The reaction CH3* + H* → CH4(g) (recombinative desorption) at two neighbouring rebonded atoms at a step's foot (Si-CH3 and Ge-H) on otherwise Cl-terminated Si(001)-(2×1) with rebonded SB steps (slab model with a 4.73 nm² lateral cell) was studied in transition-state theory on rev-vdW-DF2//r2SCAN+rVV10 (remark: r2SCAN+rVV10 missed its lab check on barriers), where its log10 of the rate coefficient for crossing the barrier, in s⁻¹, at 400 °C equals -4.1, its log10 of the rate coefficient for crossing the barrier, in s⁻¹, at 600 °C equals -0.1, its log10 of the rate coefficient for crossing the barrier, in s⁻¹, at 800 °C equals 2.5 and its log10 of the rate coefficient for crossing the barrier, in s⁻¹, at 1000 °C equals 4.2.
Within transition-state theory on HSE06-D3(BJ)//r2SCAN+rVV10, the reaction SiH3CH3(g) → SiH2CH3* + H* (dissociative adsorption) at the two atoms of one dimer (bare Si and bare Si) on clean strained-Si (001) surface (2×1, −1.5% in-plane strain) (slab model with a 2.29 nm² lateral cell) (remark: r2SCAN+rVV10 missed its lab check on barriers) is found to have a common logarithm of the rate constant in s⁻¹ for the adsorbed reactant to cross the barrier at 800 °C of 10.6 and a common logarithm of the rate constant in s⁻¹ for the adsorbed reactant to cross the barrier at 1000 °C of 10.8.
Within transition-state theory on rev-vdW-DF2//r2SCAN+rVV10, the etch step (*O)3Si(OH) + HF(g) + HF(g) → (*O)3SiF + HF(g) + H2O(g) (HF replacing OH, with a second HF as the proton's relay) on amorphous SiO2 with 1.4 free OH per nm² (at the Si that starts bonded to O at 1.62, O at 1.64, O at 1.64 and O at 1.66 Å, whose 1.62 Å bond breaks, 1.45 nm² cell) (remark: r2SCAN+rVV10 missed its lab check on barriers; one patch of a glass that a learned potential made; one site of one small amorphous model; other bonds change too; the surface is metastable, as it has a lower form) is found to have a log10 of the rate constant in s⁻¹ for passage from the adsorbed state through the TS at 25 °C of 3.0, a log10 of the rate constant in s⁻¹ for passage from the adsorbed state through the TS at 250 °C of 6.5 and a log10 of the rate constant in s⁻¹ for passage from the adsorbed state through the TS at 600 °C of 8.3.
Within transition-state theory on ωB97M-V//r2SCAN+rVV10, the reaction N-AlMe2* + NH3 → N-AlMe(NH2)* + CH4 (co-reactant's ligand exchange; following N-H* + AlMe3 → N-AlMe2* + CH4; the grafted Al is bonded to one N and two NH2 of the surface) on β-phase Si3N4(0001) with surface group densities of 6.0 nm⁻² (NH2) and 6.0 nm⁻² (NH) (slab model with a 1.50 nm² lateral cell) (remark: r2SCAN+rVV10 missed its lab check on barriers) is found to have a common logarithm of the rate constant in s⁻¹ for the adsorbed reactant to cross the barrier at 300 °C of -3.0 and a common logarithm of the rate constant in s⁻¹ for the adsorbed reactant to cross the barrier at 400 °C of -0.8.
Within transition-state theory on HSE06-D3(BJ)//r2SCAN+rVV10 with a ωB97M-V cluster correction, the etch step (*C)3SiH + HF(g) + H2O(g) → (*C)3SiF + H2(g) + H2O(g) (HF replacing H, with H2O as the proton's relay) on 4H-SiC(0001), with one H on each top Si atom (0.98 nm² cell) (remark: r2SCAN+rVV10 missed its lab check on barriers; on the hexagonally stacked one of this polytype's two terraces) is found to have a log10 of the rate constant in s⁻¹ for passage from the adsorbed state through the TS at 25 °C of -15.3, a log10 of the rate constant in s⁻¹ for passage from the adsorbed state through the TS at 250 °C of -4.5 and a log10 of the rate constant in s⁻¹ for passage from the adsorbed state through the TS at 600 °C of 1.2.